Calculated properties

## BaZn$_3$O$_4$ [P6$_5$22]
DFT (r2SCAN) results
formation energy: -1.86 eV atom⁻¹

## HfIrSiTe$_6$ [Pmn2$_1$]
r2SCAN+rVV10 results
density: 7.50 g/cm³
E$_{compound}$ − E$_{competing}$ phases: 200 meV/atom
cohesive energy E$_c$: 4.11 eV atom⁻¹
density of states at the Fermi level: 0.38 per eV per atom

## Co$_2$RhBi$_3$ [P6$_3$/mcm]
r2SCAN+rVV10 results
volume: 20.1 Å3/atom

## niobium oxide phosphate (NbPO$_5$) [P4$_2$/m]
r2SCAN, harmonic results
min ω$_{opt}$(Γ) (r2SCAN, < 0 if imaginary): 65 1/cm
highest optical phonon frequency at the Gamma point calculated with r2SCAN without LO/TO splitting: 1192 1/cm
lowest r2SCAN vibrational frequency among modes that double the unit cell (negative for an imaginary mode): -68 1/cm
wavenumber of the largest imaginary mode at the r²SCAN level (written as negative, 0 if absent): -68 1/cm
highest r2SCAN phonon frequency: 1192 1/cm

## La2PdSiO6 [P-1]
the learned potential PET-MAD, at its own relaxed structure and not DFT's results
mean atomic volume of the MLFF-optimized structure: 15.46 Å3/atom
MLIP formation energy (MLIP-relaxed structures): -2.893 eV atom⁻¹
ΔE$_{MLIP}$ vs. competing phases (all phases MLIP-relaxed): 114 meV/atom

## NiInO$_3$ [Cc]
r2SCAN+U results
formation energy: -1.36 eV atom⁻¹

## beta-BaCu$_2$S$_2$
DD-r2SCANH with spin-orbit coupling results
DD-r2SCANH minimum direct gap minus fundamental gap: 0.00 eV

## VSnAs$_2$ [C2/m]
r2SCAN+rVV10 results
volume: 18.8 Å3/atom

## Sr$_4$TaP [P$\bar{3}$m1]
DFT (r2SCAN) results
formation energy: -0.46 eV atom⁻¹

## Al2SeF4 [P21]
r2SCAN+rVV10 results
formation energy: -3.16 eV atom⁻¹

## Ta$_2$S$_5$ [C2/m]
r2SCAN+rVV10 results
volume: 21.5 Å3/atom

## La$_5$Ni$_2$As [I4/mcm]
PET-MAD, harmonic, on a structure that the potential relaxed and DFT didn't results
MLIP-predicted lowest ω$_{opt}$(Γ) (< 0 if imaginary): -17 1/cm
ω$_{max}$(Γ) (MLIP, no LO-TO splitting): 138 1/cm
phonon ω$_{min}$ over cell-doubling q (ML potential, < 0 if imaginary): -21 1/cm
most negative phonon frequency (MLIP, 0 if no imaginary modes): -21 1/cm
maximum phonon frequency (machine-learning potential): 139 1/cm

## RuSiO$_6$ [P$\bar{1}$]
r2SCAN+rVV10 results
calculated electronic band gap: 0.81 eV

## Co$_2$Ti$_4$N$_3$ [P4/mmm], double counting: fixed, bands: r2scan, kelvin: 600
r2SCAN+DMFT at 600 K with a fixed double counting results
proportion of states on the magnetic ions at the poorer edge of the DMFT band gap, defined as 0 if the gap is absent or set by a broad band: 0.00 %

## YMgFeCo$_3$ [R3m]
DFT (r2SCAN) results
density: 6.52 g/cm³
E$_{compound}$ − E$_{competing}$ phases: 91 meV/atom
cohesive energy E$_c$: 4.18 eV atom⁻¹
density of states at the Fermi level: 0.65 per eV per atom

## Fe$_4$CoB$_3$ [Fmm2]
DFT (r2SCAN) results
calculated electronic band gap: 0.00 eV